First-principles data

Crystal  Symmetry  System  Functional  Remark  Result
Hf2Ga  I4/mcm, No. 140  -  r2SCAN + Boltzmann transport with electron-phonon scattering  this method missed its lab check on Hall coefficients for a constant mean free path  ordinary R_H at 295 K (H ∥ a, low-field limit, negative if electron-like) 1.02 ×10⁻¹⁰ m³/C; low-field ordinary Hall coefficient R_H at 295 K for B ∥ c 4.92 ×10⁻¹⁰ m³/C; 295 K ordinary Hall coeff. (low field, avg. over directions, − for electrons, + for holes) 2.32 ×10⁻¹⁰ m³/C; lattice-scattering-limited Hall mobility at 295 K based on averages over directions 6.4 cm² V⁻¹ s⁻¹
fluorine-terminated m-HfO2(-111) with a F surface density of 18.3 nm⁻²  -  ligand transfer F* + SiCl2(CH3)2 → Cl* + SiFCl(CH3)2, which hands Cl to a top Hf atom (originally bonded to 5 F and 3 O), 1.31 nm² surface cell  ωB97M-V//r2SCAN+rVV10  not checked against measurements; includes a rearrangement after desorption; the ligand ends on another atom; the starting site has a lower form; the surface is metastable, as it has a lower form  product desorption energy -0.64 eV
C2H6 on the bare CoSi2(111) surface, terminated by a complete Si-Co-Si trilayer  -  associative (non-dissociative) adsorption at 0.91 nm⁻²  r2SCAN+rVV10  -  adsorbate net charge from Bader analysis -0.03 e; adsorbate-induced work function change -0.07 eV
clean Ru(0001) vs. amorphous Ta2O5 with 4.7 OH/nm²  -  initial uptake of bis(ethylcyclopentadienyl)ruthenium after the inhibitor butylphosphonic acid (100 Pa; a full layer wherever it stays), p_precursor = 10 Pa  transition-state theory on r2SCAN+rVV10 (no better than guessing on published processes)  this method missed its lab check on sticking probabilities; first steps on ideal surfaces, not a film's selectivity; one patch of a glass that a learned potential made; the slab has a lower form; this approach missed its lab check on selectivity; uptake on Ru(0001) may be too low; uptake on Ta2O5 may be too low  decadic logarithm of the uptake rate ratio r(Ru(0001))/r(Ta2O5) at 150 °C -14.6; decadic logarithm of the uptake rate ratio r(Ru(0001))/r(Ta2O5) at 250 °C -11.7
amorphous phase of In-Ga-Zn-O with 3:1:1 cation stoichiometry  -  O atom (bonded to 4 In; 3.50 Å from the defect) at interstitial H (charge +1; as a hydroxyl; nearest metals In at 2.5 Å, Ga at 2.6 Å, In at 2.7 Å, In at 2.7 Å and In at 2.8 Å)  r2SCAN  such values missed their lab check; a learned potential made the glass  ¹⁷O NMR quadrupolar coupling parameter C_Q 2.38 MHz; η_Q 0.78
perovskite BaTiO3 with 1 Y for Ti and 1 F for O in 8 formula units  -  lowest arrangement found, stress-free, space group P1, pseudocubic axes a ≤ b ≤ c  LDA  not checked against measurements  lattice parameter a 3.990 Å; cell parameter along the b axis 4.008 Å; unit-cell edge length c 4.025 Å; cell volume per formula unit 64.35 Å³; average inter-octahedral bond angle at the shared anions 172.5 degrees; largest cell-angle deviation Δθ_max from 90° 0.2 degrees
clean Mo(110)  -  C atom (bonded to H, N and C, and to Mo of the surface; one of 2 alike) of intact adsorbed 1,3-dimethylimidazol-2-ylidene, areal coverage of 0.89 per square nanometer  PBEsol ΔSCF on r2SCAN+rVV10 geometries  not checked against measurements  core-level C 1s binding-energy shift (relative to C bonded to H, C and N in gaseous IMe, after adding the adsorbate-free surface's work function) -0.94 eV
wurtzite GaN  -  Rh(i), M_tot = 1 μ_B at q = 0, M_tot = 0 μ_B at q = -1, metastable state at q = 0  DD-r2SCAN  -  mass-weighted lattice relaxation ΔQ between the 0 and -1 charge states 1.36 amu^½ Å; ΔR_max between charge states 0 and -1 0.14 Å
clean Cu(111) vs. amorphous TiO2 with 4.1 OH/nm²  -  initial uptake of HfCl4 after the inhibitor (dimethylamino)trimethylsilane (100 Pa; a full layer wherever it stays), p_precursor = 10 Pa  transition-state theory on optB88-vdW//r2SCAN+rVV10 (no better than guessing on published processes)  r2SCAN+rVV10 missed its lab check on sticking probabilities; first steps on ideal surfaces, not a film's selectivity; one patch of a glass that a learned potential made; the limits are for a further step that takes 1 s or no time; this approach missed its lab check on selectivity; uptake on TiO2 is rough  lower limit of log_10[R_uptake(Cu(111))/R_uptake(TiO2)] at 150 °C -3.3; lower limit of log_10[R_uptake(Cu(111))/R_uptake(TiO2)] at 250 °C -4.9; lower limit of log_10[R_uptake(Cu(111))/R_uptake(TiO2)] at 350 °C -5.9; upper bound of log_10(r_Cu(111)/r_TiO2), r = uptake rate, at 150 °C 4.8; upper bound of log_10(r_Cu(111)/r_TiO2), r = uptake rate, at 250 °C 4.7; upper bound of log_10(r_Cu(111)/r_TiO2), r = uptake rate, at 350 °C 4.6
C11b MoSi2(110) / Si-terminated fluorite NiSi2(111) junction  -  bottom-to-top order, commensurate at 3:4 surface unit cells, ≤1.5% strain, close-packed directions aligned  r2SCAN + Landauer transport  this method missed its lab check on sharp joins of pure metals; an idealized interface; sensitive to the cell, as the crystal has few channels; a lower structure may exist  specific resistance (resistance × area) 9.96 fΩ m²; mean electron reflection coefficient for incidence from the bottom MoSi2 layer 42.1 %; average reflection probability of electrons arriving from the overlying NiSi2 88.0 %; Landauer conductance per unit cross-sectional area 0.06529 ×10¹⁵ S/m²
(Mg, Sn)-codoped w-GaN with Mg on 25% and Sn on 25% of cation sites  -  relaxed lattice parameters and positions (zero stress), one Ga24Mg12Sn12N48 SQS, no configurational averaging  r2SCAN+rVV10  not checked against measurements  static dielectric tensor component ε_11 = ε_22 at constant strain (3 ∥ c) 10.38; clamped static relative permittivity along the c axis 11.70
PtPb  P63/mmc, No. 194  r2SCAN-optimized geometry  r2SCAN  -  ρλ along the a axis at constant λ 8.68 ×10⁻¹⁶ Ω m²; ρ₀λ product along c (constant mean free path approximation) 15.8 ×10⁻¹⁶ Ω m²; ρλ product (constant mean free path, from the direction-averaged conductivity) 10.2 ×10⁻¹⁶ Ω m²
gas-phase reaction H2O + SiH(NH2)3 → H2 + Si(OH)(NH2)3  -  second reactant: a molecular model of a hydride on nitride; surface modeled: silicon nitride  transition-state theory with Eckart tunneling on PBE0-D3(BJ)//ωB97X-D3(BJ)  not checked against measurements  log₁₀[k_∞(100 °C)/(cm³ molec⁻¹ s⁻¹)] -29.9; log₁₀[k_∞(200 °C)/(cm³ molec⁻¹ s⁻¹)] -26.6; log₁₀[k_∞(300 °C)/(cm³ molec⁻¹ s⁻¹)] -24.3; log₁₀[k_∞(400 °C)/(cm³ molec⁻¹ s⁻¹)] -22.8
SiO2 (amorphous, Si-CH3 coverage 4.1 nm⁻²)  -  C atom (in C5H2F6O2; bonded to 3 F and C; one of 2 alike) of reacted hexafluoroacetylacetone (enol) (turned into C6H5F6O2 (with CH3 from the slab, on Si)), areal coverage of 0.69 per square nanometer  PBEsol ΔSCF on r2SCAN+rVV10 geometries  not checked against measurements; one small patch, and a learned potential made the glass; other products may be lower  chemical shift of the carbon 1s binding energy relative to carbon bound to 3 F and C in Hhfac vapour, with its heavy neighbours 1.34, 1.34, 1.34 and 1.52 Å away -1.76 eV
Si-terminated CoSi2(111)/Ti(0001) coincidence interface containing interstitial N  -  0.86 nm² of interface per solute atom, supercell with 7:12 surface cells, rotation angle 10.9°, in-plane strains in Ti of -2.2% and -2.2%  r2SCAN  this method missed its lab check; an idealized interface, with no sites tried inside the Ti; the partner has distorted; the fracture surfaces are metastable; the host has moments that may be an artifact; the interface was relaxed in a higher electronic state; the conductor would break within itself first  change in ideal work of separation per segregant atom, Rice-Wang thermodynamic model, segregant on the CoSi2 fracture surface (negative if embrittling) 4.55 eV; ΔW_sep (solute on the CoSi2 fracture surface) 0.85 J m-2
aqueous Si–N bond hydrolysis in the silicon nitride model cluster Si(OH)3-NHSiH3 with assistance from H2PO4⁻  -  explicit solvation by 3 further H2O, 1 mol dm⁻³ etchant, by an associative mechanism  ωB97M-V/C-PCM//B3LYP-D4  this method missed its lab check; the change with temperature is unreliable; ωB97M-V's Si-N barriers are far below those from measured etch rates  lg(k/s⁻¹) per bond from Eyring theory at 80 °C and c(etchant) = 1 mol/L 3.0; lg(k/s⁻¹) per bond from Eyring theory at 160 °C and c(etchant) = 1 mol/L 2.9
amorphous Si3N4 with 4.3 NH2 and 4.3 NH per nm²  -  MoO2Cl2 adsorbed on a full inhibitor layer of pinacolborane (bound by HBpin + H* → BC6H12O2* + H2; 1.7 per nm²), 1.16 nm² cell  transition-state theory on rev-vdW-DF2//r2SCAN+rVV10  not checked against measurements; one patch of a glass that a learned potential made; the slab has a lower form; with estimated vibrations  base-10 logarithm of the rate constant for desorption of the intact molecule in s⁻¹ at 250 °C 12.5
Si(100)-(2×1), with one H on each dimer atom, after adsorbing 5.1 HF per nm²  -  removal of one surface atom as SiF3(g), 1.18 nm² cell  r2SCAN+rVV10  not checked against measurements; a rebuilt layer, which a real surface needn't reach; an upper bound  energy of removal at the most favourable site found, using surface ligands where any are needed 3.15 eV
amorphous phase of In-Ga-Zn-O with 1:3:2 cation stoichiometry  -  Zn atom (bonded to 4 O; to 5 O without the defect; 2.35 Å from the defect) at an O vacancy holding one H (charge +1; as H on metal; the missing O was bonded to 3 Ga and 1 Zn; nearest metals Ga at 1.8 Å, Ga at 2.2 Å, Ga at 2.3 Å, Zn at 2.3 Å and Ga at 2.9 Å)  HSE06 on r2SCAN geometries  such values missed their lab check; a learned potential made the glass  zinc-67 quadrupolar coupling C_Q 20.9 MHz
isolated system of one neutral titanium atom and one neutral silver atom  -  lowest-energy state found, with respect to the isolated atoms  scalar-relativistic MP2  not checked against measurements  interatomic potential energy U(r) at r = 0.7 Å 558.2 eV; interatomic potential energy U(r) at r = 0.8 Å 325.3 eV; interatomic potential energy U(r) at r = 0.9 Å 198.0 eV; interatomic potential energy U(r) at r = 1 Å 124.4 eV; interatomic potential energy U(r) at r = 1.1 Å 79.47 eV; interatomic potential energy U(r) at r = 1.2 Å 51.02 eV
HfAl  Cmcm, No. 63  migration of a lattice Al atom into a neighboring V_Al site, jump vector (0, 0.14, 0.5) in fractional coordinates, jump length 2.62 Å  RPBE  not checked against measurements  activation barrier for the jump 0.88 eV
isolated system of one neutral argon atom and one neutral ruthenium atom  -  most stable electronic state found within the spin-unrestricted approach  scalar-relativistic MP2  unlike r2SCAN's  net number of unpaired spins at a separation of 0.4 Å 0.00; net number of unpaired spins at a separation of 1 Å 0.00
RbTaO3  Amm2, No. 38  -  DD-PBE0 on r2SCAN+rVV10 geometries  one mode may be slightly unstable  calculated E_gap 3.77 eV
amorphous In-Ga-Zn oxide (In:Ga:Zn = 1:1:4)  -  Ga atom (neighbours O at 1.83, 1.85 and 1.87 Å; H at 1.61 Å; nearest metal Zn at 2.87 Å; 1.61 Å from the defect) at an O vacancy holding two H (charge 0; as two H on metals; the missing O was bonded to 2 Ga and 1 Zn; nearest metals Zn at 1.9 Å, Ga at 1.9 Å, Ga at 2.1 Å, Ga at 3.0 Å and Ga at 3.1 Å)  HSE06 ΔSCF on r2SCAN geometries  not checked against measurements; a learned potential made the glass; includes a lasting rearrangement of the glass  XPS chemical shift ΔE_b of the Ga 2p level relative to its mean in the defect-free film 0.12 eV
amorphous SiO2 capped with amorphous Al2O3  -  O atom (bonded to 2 Al at 1.71 to 1.76 Å with an angle of 128°; 3.6 Å from the defect's centre; 3.6 Å into the amorphous Al2O3 from the interface) at an O vacancy (charge -2; 4.4 Å into the amorphous Al2O3 from the interface) in a stack  r2SCAN ΔSCF on HSE06 geometries  atoms' shifts narrowly missed their lab check; one small model of the interface; includes a wider rearrangement of the stack  ΔE_B(O 1s) referenced to the average line position inside the a-Al2O3 layer without the defect -2.36 eV
the reaction CH3C(C)C(CH)CH3* → CH3C(C)CCH3* + CH* on Ru/Si-terminated CsCl-type RuSi(110)  -  -  optB88-vdW//rev-vdW-DF2  not checked against measurements  reaction energy relative to isolated adsorbed species, without coadsorbate interactions 0.22 eV
Ga in place of one Al atom 5.3 Å below the Al-terminated Al3Ta(110) surface  -  -  rev-vdW-DF2  -  z(Ga) − z(top atoms of clean surface) -5.35 Å; shift of Ga from its lattice site 0.01 Å; distance between Ga and the closest Al atom 2.70 Å; distance between Ga and the closest Ta atom 2.86 Å; partial charge on Ga from Bader analysis -0.80 e; largest shift in a host atom's position 0.02 Å
second saddle point on the path by which water, aided by H3PO4, cleaves the B–N bond of the SiBN model compound B(OH)2-NHSiH3 in aqueous solution  -  3 further explicit waters, etchant at 1 mol/L, associative path; at this point: H transfer  ωB97M-V/SMD//B3LYP-D4  -  Wiberg bond order between the central B and the leaving N 0.64; IAO charge on the central B atom 0.86 e; partial charge on the leaving nitrogen from intrinsic atomic orbital analysis -0.84 e
dissociation of adsorbed Si2 into 2 adsorbed Si atoms on Al/Co-terminated CoAl(110)  -  -  RPBE//rev-vdW-DF2  not checked against measurements  reaction energy relative to isolated adsorbed species, without coadsorbate interactions -0.08 eV
pristine TiN(100)  -  reaction [C2H6N]* + MoCp2H2 → H* + [C2H6N]MoH(C5H5)2 (MoCp2H2 = bis(cyclopentadienyl)dihydridomolybdenum) at a full inhibitor layer of bis(dimethylamino)dimethylsilane (bound by SiMe2(NMe2)2 → SiC4H12N* + C2H6N*; 1.1 per nm²), 1.78 nm² supercell  r2SCAN+rVV10  not checked against measurements  reaction energy between isolated reactants and isolated products 1.41 eV
CuAu-I Ga0.5Al0.5As  -  Ru(i), atomically ordered alloy  r2SCAN  -  d_min(Ru–Al), q = +2 2.59 Å; d_min(Ru–Ga), q = +1 2.56 Å; d_min(Ru–Ga), q = 0 2.53 Å; d_min(Ru–Ga), q = -2 2.43 Å
gaseous CuCp(PMe3)  -  name: (cyclopentadienyl)(trimethylphosphine)copper  PBE0-D3(BJ)//ωB97X-D3(BJ)  not checked against measurements  ionisation energy (vertical) 6.89 eV; adiabatic ionization energy (AIE) 6.68 eV